Computed values

An oxygen–silicon divacancy in sinoite (Si₂N₂O) (charge 0, spin 1, about C1 symmetry, nucleus: N with 2 Si at 1.69 Å, with the most spin) was studied in DD-PBE0 on HSE06 geometries (remark: the ground state is unsure), where its isotropic ¹⁴N hyperfine coupling a equals 24.2 MHz, its axial ¹⁴N hyperfine coupling b (A∥ = a + 2b) equals 18.7 MHz, its quadrupole coupling eQVzz/h of ¹⁴N equals 5.40 MHz and its net spin on the atom (in its Voronoi cell) equals 0.805 electrons.
A substitutional C impurity at the N site paired with a vacant N site in beta-Si₃N₄ (P6₃/m) (charge -1, spin 1/2, on the N site with 3 Si at a mean 1.73 Å and the N site with 3 Si at a mean 1.74 Å, about Cs symmetry, nucleus: N with 3 Si at 1.72 to 1.77 Å, 1.77 Å from the atom with the most spin) was studied in r2SCAN on HSE06 geometries (remark: in a test radical the isotropic part was over 25% off the all-electron value), where its isotropic ¹⁴N hyperfine coupling a equals 34.6 MHz and its axial ¹⁴N hyperfine coupling b (A∥ = a + 2b) equals 3.87 MHz.
Interstitial B in BN (F-43m) (charge +2, spin 1/2, about C3v symmetry, nucleus: N with 4 B at 1.54 to 1.58 Å, 3.54 Å from the atom with the most spin, mean of 3 alike) was studied in DD-PBE0 on HSE06 geometries (remark: this charge is never the stable one), where its isotropic ¹⁴N hyperfine coupling a equals 5.46 MHz, its axial ¹⁴N hyperfine coupling b (A∥ = a + 2b) equals 0.23 MHz, its quadrupole coupling eQVzz/h of ¹⁴N equals 0.20 MHz and its net spin on the atom (in its Voronoi cell) equals 0.004 electrons.
Within r2SCAN on HSE06 geometries, a substitutional Mn impurity at the Ga site in hexagonal GaN (charge -1, spin 5/2, about C3v symmetry, nucleus: N with 3 Ga at 1.90 to 1.91 Å and 1 Mn at 2.08 Å, 2.08 Å from the atom with the most spin) (remark: in a test radical the isotropic part was over 25% off the all-electron value) is found to have an isotropic ¹⁴N hyperfine coupling a of 2.23 MHz and an axial ¹⁴N hyperfine coupling b (A∥ = a + 2b) of 0.35 MHz.
A N-on-Al antisite defect in wurtzite AlN (charge -3, spin 1/2, about C1 symmetry, nucleus: N with 4 Al at 1.80 to 2.10 Å, 2.83 Å from the atom with the most spin) was studied in HSE06 hybrid DFT, where its isotropic ¹⁴N hyperfine coupling a equals 4.10 MHz, its axial ¹⁴N hyperfine coupling b (A∥ = a + 2b) equals 1.03 MHz, its quadrupole coupling eQVzz/h of ¹⁴N equals -0.60 MHz, its field-gradient asymmetry η equals 0.35, its net spin on the atom (in its Voronoi cell) equals 0.018 electrons and its net s spin on the atom (in its PAW sphere) equals 0.002 electrons.
A substitutional Al impurity at the Si site paired with a substitutional N impurity at the O site in α-quartz SiO₂ (charge 0, spin 1, about C1 symmetry, nucleus: N with 1 Si at 1.77 Å and 1 Al at 1.93 Å, part of the defect and with the most spin) was studied in DD-PBE0 on HSE06 geometries, where its isotropic ¹⁴N hyperfine coupling a equals 26.8 MHz, its axial ¹⁴N hyperfine coupling b (A∥ = a + 2b) equals -22.4 MHz, its quadrupole coupling eQVzz/h of ¹⁴N equals -5.44 MHz and its net spin on the atom (in its Voronoi cell) equals 1.847 electrons.